HSE06 run on (11-20) CaYS₂ surface [P6₃/mmc], 3.9 Å slab finished: computed band gap = 0.00 eV
HSE06 run on RuIr₂Co, (100) film, ~8 Å thick ({110} of the parent tetragonal lattice) finished: computed band gap = 0.00 eV
MS1 run on Pt₁₀ZnHgAl₄ [Immm] finished: computed band gap = 0.00 eV
HSE06 run on (110) RhAsS surface [P2₁3], 4.1 Å slab finished: computed band gap = 0.65 eV; vs expt.: bulk RhAsS (phase not stated): band gap = 1.2 eV
PBEsol run on BiSb3TeS5 [Pm] finished: computed band gap = 0.35 eV
HSE06 run on TaNi7As2 [I4/mmm] finished: computed band gap = 0.00 eV
r2SCAN run on PtBiS [P213], (001) surface, 9.4 Å film finished: computed band gap = 0.00 eV
r²SCAN+D3(BJ)+SOC run on Ta7NbN8 [P-6m2] finished: computed band gap = 0.00 eV
HSE06 run on In₃Ga₂AsSb₄ [Imm2] finished: computed band gap = 0.24 eV
HSE06 run on HgSnBi2 [R-3m], (11-20) surface, 8.8 Å film finished: computed band gap = 0.00 eV
HSEsol run on (10-10) ScV₂B₆ surface [P6/mmm], 18.1 Å slab finished: computed band gap = 0.00 eV
r²SCAN+SOC run on (10-10) Mg₃Y₃Pt₂Al surface [P-62m], 6.4 Å slab finished: computed band gap = 0.00 eV
HSE06 run on Ir₂Si [Fm-3m] finished: computed band gap = 0.00 eV
r2SCAN run on ZrTi2Si2 [P4/mbm] finished: computed band gap = 0.00 eV
HSE06 run on (010) CdZnS₂ surface [Cm], 5.9 Å slab finished: computed band gap = 3.03 eV
PBEsol run on Zr₂HfTaC₂N₂ [C2/m] finished: computed band gap = 0.00 eV